Computed values

## Hf6C2N3 (space group P-31m)
DFT (r2SCAN) results
surface energy of the easiest face's energetically favored termination at the upper limit of the N chemical potential: 1.90 J m⁻²
work function of the most stable termination of the lowest-energy surface in the N-rich limit: 4.05 eV